First-principles data

formula; space group; case; theory; remark; result
diamond cubic Si; Fd-3m; monovacancy (Va_{Si}), net spin moment: 0 μB for charge 0, 1 μB for charge -1; DD-r²SCAN; the spin is unsure; "transition level above valence band (0/-1) 0.72 eV; transition level below conduction band (0/-1) 0.42 eV"
a-Si3N4 with 4.3 NH2/nm² and 4.3 NH/nm²; -; "reaction [C5H7O2]* + MoO2Cl2 → Cl* + [C5H7O2]MoO2Cl at a full inhibitor layer of acetylacetone (enol) (bound by Hacac + NH2* → C5H7O2* + NH3; 3.4 per nm²), less one molecule per cell,, surface cell area 1.16 nm², p = 10 Pa"; transition-state theory on HSE06-D3(BJ)//r²SCAN+rVV10; "not checked against measurements; its edge-sharing tetrahedra may be unusually reactive; one patch of a glass that a learned potential made; the slab has a lower form; with estimated vibrations"; "log10 of the net rate per site in s⁻¹, ignoring competing reactions (250 °C) -18.7; log10 of the net rate per site in s⁻¹, ignoring competing reactions (400 °C) -14.8; log10 of the net rate per site in s⁻¹, ignoring competing reactions (550 °C) -12.4"
thermal ALD of Mo on Mo(110) from MoO2(acac)2, then O2; -; doses: 10 Pa for 2 s then 100 Pa for 10 s, with 5 s purges, acac: acetylacetonate; a mean-field microkinetic model on r²SCAN+rVV10//rev-vdW-DF2 (worse than guessing on published processes); "this model missed its lab check; the model has no sink for the precursor's carbon, so any that stays limits growth; saturation is unsure, as dense layers rebuild the surface; no growth of Mo, with solid MoO2 favoured; that may be false, as this functional puts deposition too far uphill"; "net Mo growth per cycle (200 °C) 0.00 atoms/nm²; net Mo growth per cycle (400 °C) 0.00 atoms/nm²"
InGaZnO4 quenched into the amorphous state at 3 K ps⁻¹; -; "H atom (neighbours Zn at 1.65 Å (which has 3 O), Zn at 1.75 Å (5 O); nearest O at 2.69 and 2.70 Å) at an O vacancy holding two H (charge 0; as two H on metals; the missing O was bonded to 1 In, 1 Ga and 1 Zn; nearest metals Zn at 2.1 Å, In at 2.1 Å, Zn at 2.7 Å, Ga at 3.0 Å and Ga at 3.1 Å)"; r2SCAN; "such values missed their lab check, which had only other elements; a learned potential made the glass"; "quadrupole coupling C_Q of ²H -0.040 MHz; field-gradient asymmetry η 0.79"
short-circuited Ir(110)/wurtzite AlN(0001)/Ir(110) capacitor; -; film thickness 8 cation planes, face-centered cubic iridium strained in-plane to match the film, atomically sharp interfaces, single-domain state; LDA on r²SCAN+rVV10 geometries; the same calculation in HSE06 missed its lab check; "electron barrier (interface that the polarization points away from) 2.91 eV; electron barrier (interface that the polarization points toward) 2.42 eV; hole barrier (interface that the polarization points away from) 1.40 eV; hole barrier (interface that the polarization points toward) 1.88 eV"
4H-SiC; -; Be replacing C (Be_{C}), C site with quasi-cubic stacking, spin magnetic moments of 2 μB in the +2 charge state and 3 μB in the +1 charge state, with the +2 state in a metastable atomic configuration; r2SCAN; "it has rearranged away from the named sites; one charge is never the lowest (negative U); this method missed its lab check"; "transition level above valence band (+2/+1) 0.41 eV; transition level below conduction band (+2/+1) 2.19 eV"
isolated slab with 2 metal-atom layers built from bulk ferroelectric Pca21 HfO2 in the (111) orientation; -; polar along c, each face carrying 4 H2O per 45 Å² cell, with 1 H⁺ fewer on the positive face and 1 more on the negative face; LDA on r²SCAN+rVV10 geometries; "not checked against measurements; some molecules are loosely bound and turn easily; sensitive to the arrangement of H"; vacuum level at the polarization's positive face minus that at its negative face 0.98 eV
breakup of the free negative ion S2F2⁻ into SSF and F⁻ fragments; -; parent molecule: disulfur difluoride; ωB97M-V//ωB97X-D3(BJ); not checked against measurements; dissociation energy at 0 K 1.09 eV
the gas-phase reaction ZrBr4 + HF → ZrFBr3 + HBr; -; -; r²SCAN-D4//PBE0-D3(BJ); "not checked against measurements; the barrier from the reactants' complex may be much higher"; activation enthalpy at 298 K (one step, from separated reactants) -9.0 kJ/mol
bare TiN(100); -; "MoF6 adsorbed on a full inhibitor layer of butanethiol (bound by BuSH → C4H9S* + ½ H2; 5.6 per nm²), 1.78 nm² cell"; r²SCAN+rVV10; "not checked against measurements; its electronic state is in doubt; the adsorbed precursor is ionized, so this holds only at about one per cell; the reference layer relaxed to a lower form"; molecular adsorption energy (negative if bound) -0.91 eV
the gas-phase dissociative ionization e⁻ + HfEtCl → HfCl + C2H5⁺ + 2 e⁻; -; -; CCSD(T)//ωB97X-D3(BJ); "not checked against measurements; the spin-orbit correction may lower a closed shell slightly too much"; thermochemical threshold energy at 0 K 11.02 eV
amorphous In-Zn mixed oxide with a molar In-to-Zn ratio of 5:1; -; "O atom (bonded to 4 In; to 3 In without the defect; 2.70 Å from the defect) at an O vacancy (charge +2; the missing O was bonded to 4 In; nearest metals In at 2.1 Å, In at 2.2 Å, In at 2.4 Å, In at 2.8 Å and In at 3.6 Å)"; r2SCAN; "not checked against measurements; a learned potential made the glass; without the cell's charged background, about 0.2 eV higher per unit of positive charge; with the core hole its sign may differ"; "initial-state O 1s binding-energy shift (relative to its element's mean in the defect-free film) -0.26 eV; initial-state O 1s binding-energy shift (relative to the same atom without the defect) 0.19 eV"